Simulation summary

At the r2SCAN level, Cu (Fm3̄m, #225) ((111)[112̄] shear at a constant hydrostatic pressure of 8 GPa, other stress components relaxed, stress and strain relative to the hydrostatic state) shows a strain enthalpy at 1.4% shear strain of 0.3 meV per atom, a strain enthalpy at 3.5% shear strain of 1.6 meV per atom, a strain enthalpy at 7% shear strain of 5.9 meV per atom, a strain enthalpy at 10.5% shear strain of 11.8 meV per atom, a strain enthalpy at 11.4% shear strain of 13.3 meV per atom and a strain enthalpy at 12.2% shear strain of 15.0 meV per atom.

At the r2SCAN level, GaN (P6₃mc, #186) (wurtzite phase, tensile loading along [21̄1̄0] at a fixed pressure of −2 GPa, remaining stresses relaxed, stress and strain measured from the hydrostatically loaded crystal) shows a H(ε = 1%) − H(ε = 0) in tension of 1.0 meV per atom, a H(ε = 2.5%) − H(ε = 0) in tension of 6.4 meV per atom, a H(ε = 5%) − H(ε = 0) in tension of 24.7 meV per atom, a H(ε = 7.5%) − H(ε = 0) in tension of 53.1 meV per atom, a H(ε = 10%) − H(ε = 0) in tension of 90.4 meV per atom and a H(ε = 12.5%) − H(ε = 0) in tension of 135.0 meV per atom.